r²SCAN ΔSCF run on amorphous multicomponent oxide with In, Ga and Zn cations in a mole ratio of 1:4:1, O atom (of those within 4 Å) whose 1s level changes most at an O vacancy holding one H (charge -1; with two electrons trapped on metals) (remark: not checked against measurements; a learned potential made the glass; without the cell's charged background, about 0.2 eV higher per unit of positive charge; some sites may ionize in a larger cell; some sites include a lasting rearrangement of the glass; most sites are probably less stable than at charge +1) finished: core-level O 1s binding-energy shift (relative to its element's mean in the defect-free film, mean over 26 sites) = -0.34 eV, core-level O 1s binding-energy shift (relative to its element's mean in the defect-free film, lowest of 26 sites) = -1.24 eV, core-level O 1s binding-energy shift (relative to its element's mean in the defect-free film, highest of 26 sites) = 0.92 eV, core-level O 1s binding-energy shift (relative to its element's mean in the defect-free film, mean over the 5 sites where it's bonded to 2 Ga and 1 Zn) = -0.38 eV, core-level O 1s binding-energy shift (relative to its element's mean in the defect-free film, mean over the 4 sites where it's bonded to 3 Ga) = 0.09 eV, core-level O 1s binding-energy shift (relative to its element's mean in the defect-free film, mean over the 6 sites where it's bonded to 1 In and 2 Ga) = -0.46 eV
PBEsol ΔSCF on r²SCAN+rVV10 geometries run on O-covered Mo(110) (0.50 ML, threefold sites, 2×1), O atom (in C4H10O3P; bonded to P, and to 2 Mo of the surface) of reacted BuPO3H2 (split into C4H10O3P (on Mo) and H (on O)), coverage 0.55 per nm² (remark: not checked against measurements; other products may be lower) finished: core-level O 1s binding-energy shift (relative to O bonded to P in gaseous BuPO3H2, after adding the adsorbate-free surface's work function) = 0.22 eV
RPBE ΔSCF on r²SCAN+rVV10 geometries run on bare Co(0001), O atom (in ClMoO2; bonded to Mo, and to Co of the surface) of the adsorbed product of the step MoO2Cl2 → MoO2Cl* + Cl*, coverage 1.19 per nm² (remark: not checked against measurements; the product may have lower forms) finished: core-level O 1s binding-energy shift (relative to O bonded to Mo in gaseous MoO2Cl2, after adding the adsorbate-free surface's work function) = -3.40 eV
r²SCAN ΔSCF run on amorphous multicomponent oxide with In, Ga and Zn cations in a mole ratio of 2:1:3, O atom (of a hydroxyl; neighbours Zn at 2.06 Å (which has 4 O), Zn at 2.07 Å (4 O), In at 2.27 Å (5 O); H at 0.967 Å; 0.97 Å from the defect) at an O vacancy holding two H (charge +2; as one H on metal and a hydroxyl; the missing O was bonded to 3 In and 1 Zn; nearest metals In at 2.1 Å, In at 2.1 Å, Zn at 2.5 Å, In at 2.6 Å and Zn at 3.2 Å) (remark: a learned potential made the glass; without the cell's charged background, about 0.2 eV higher per unit of positive charge) finished: core-level O 1s binding-energy shift (relative to its element's mean in the defect-free film) = 1.87 eV
HSE06 ΔSCF run on amorphous In₃GaZn₂O₈ capped with amorphous Al₂O₃, O atom (bonded to 1 H at 1.00 Å, 1 Zn at 1.97 Å, 1 Ga at 2.02 Å and 1 In at 2.35 Å; bonded to the added H; 1.6 Å into the amorphous In3GaZn2O8 from the interface) at an O vacancy with added H (charge +3; 0.9 Å into the amorphous In3GaZn2O8 from the interface) in a stack (remark: atoms' shifts narrowly missed their lab check; one small model of the interface; includes a wider rearrangement of the stack; atoms move off their sites; the passivant doesn't stay bonded at the defect) finished: core-level O 1s binding-energy shift (relative to the mean line inside the amorphous In3GaZn2O8 without the defect) = 2.13 eV
HSE06 ΔSCF on r²SCAN geometries run on amorphous Ga-Zn mixed oxide with a molar Ga-to-Zn ratio of 1:1, O atom (neighbours Ga at 1.86 Å (which has 4 O), Zn at 1.93 Å (4 O), Ga at 1.96 Å (5 O); 3.63 Å from the defect) at an O vacancy holding one H (charge -1; as H on metal; the missing O was bonded to 2 Ga and 1 Zn; nearest metals Ga at 1.2 Å, Ga at 1.7 Å, Zn at 2.7 Å, Ga at 3.5 Å and Zn at 3.6 Å) (remark: not checked against measurements; a learned potential made the glass; metals trap two of the electrons; without the cell's charged background, about 0.2 eV higher per unit of positive charge) finished: core-level O 1s binding-energy shift (relative to its element's mean in the defect-free film) = -0.01 eV
LAK ΔSCF on r²SCAN geometries run on amorphous In-Ga oxide (In:Ga = 2:1), O atom (neighbours Ga at 1.89 Å (which has 5 O), Ga at 1.98 Å (5 O), In at 2.12 Å (5 O)), defect-free, quenched sample 6 (remark: not checked against measurements; a learned potential made the glass) finished: core-level O 1s binding-energy shift (relative to its element's mean in the defect-free film) = -0.01 eV
r²SCAN ΔSCF run on amorphous In-Zn oxide (In:Zn = 1:1), O atom (of a hydroxyl; neighbours In at 2.11 Å (which has 5 O), In at 2.28 Å (5 O), In at 2.36 Å (5 O); H at 1.009 Å; 1.01 Å from the defect) at an O vacancy holding two H (charge +2; as one H on metal and a hydroxyl; the missing O was bonded to 3 In; nearest metals In at 1.9 Å, In at 2.3 Å, In at 2.7 Å, Zn at 3.3 Å and Zn at 3.4 Å) (remark: a learned potential made the glass; includes a lasting rearrangement of the glass; without the cell's charged background, about 0.2 eV higher per unit of positive charge) finished: core-level O 1s binding-energy shift (relative to its element's mean in the defect-free film) = 1.58 eV
PBEsol ΔSCF on HSE06 geometries run on heterostructure of Al₂O₃ on 4H-SiC with (0001) substrate orientation, O atom (bonded to 3 Al at 1.79 to 1.80 Å; 2.0 Å from the defect's centre; 3.0 Å into the amorphous Al2O3 from the interface at the Si face (0001) of 4H-SiC) at interstitial H (charge -1; 2.9 Å into the amorphous Al2O3 from the interface at the Si face (0001) of 4H-SiC) in a stack (remark: atoms' shifts narrowly missed their lab check; one small model of the interface; includes a wider rearrangement of the stack) finished: core-level O 1s binding-energy shift (relative to the mean line inside the amorphous Al2O3 without the defect) = -2.19 eV, initial-state part of the O 1s shift (relative to the mean line inside the amorphous Al2O3 without the defect) = -2.16 eV, final-state (screening) part of the O 1s shift (relative to the mean line inside the amorphous Al2O3 without the defect) = -0.03 eV
r²SCAN ΔSCF on r²SCAN+rVV10 geometries run on hydroxylated (1̄11) surface of monoclinic ZrO₂ with 4.5 bridging OH groups per nm², O atom (in C12H10Co2O6; bonded to C; one of 5 alike) of reacted dicobalt hexacarbonyl tert-butylacetylene (rearranged), coverage 0.75 per nm² (remark: not checked against measurements; other products may be lower; less sure, as electrons probably drifted into a level that the hole pulls down) finished: core-level O 1s binding-energy shift (relative to O bonded to C in gaseous CCTBA) = -0.75 eV, final-state (screening) part of the O 1s shift (relative to O bonded to C in gaseous CCTBA) = -1.07 eV
r²SCAN ΔSCF run on amorphous In-Ga-Zn oxide (In:Ga:Zn = 3:2:1), O atom (neighbours Ga at 1.91 Å (which has 3 O), Ga at 2.06 Å (6 O), In at 2.16 Å (4 O), In at 2.29 Å (6 O); 3.27 Å from the defect) at an O vacancy holding one H (charge -1; as H on metal; the missing O was bonded to 1 In, 2 Ga and 1 Zn; nearest metals Ga at 1.8 Å, In at 1.9 Å, Ga at 2.3 Å, Zn at 2.3 Å and Ga at 3.5 Å) (remark: not checked against measurements; a learned potential made the glass; metals trap two of the electrons, and in HSE06 such forms are almost never as stable as charge +1; without the cell's charged background, about 0.2 eV higher per unit of positive charge) finished: core-level O 1s binding-energy shift (relative to its element's mean in the defect-free film) = 0.11 eV
r²SCAN ΔSCF run on amorphous multicomponent oxide with In, Ga and Zn cations in a mole ratio of 10:1:1, O atom (neighbours In at 2.05 Å (which has 5 O), In at 2.15 Å (6 O), In at 2.22 Å (6 O); 2.71 Å from the defect) at interstitial H (charge -1; as H on metal; nearest metals In at 1.8 Å, Zn at 2.2 Å, In at 2.8 Å, In at 3.2 Å and In at 3.2 Å) (remark: not checked against measurements; a learned potential made the glass; usually not the lowest form at this charge; includes a lasting rearrangement of the glass; without the cell's charged background, about 0.2 eV higher per unit of positive charge) finished: core-level O 1s binding-energy shift (relative to its element's mean in the defect-free film) = -0.66 eV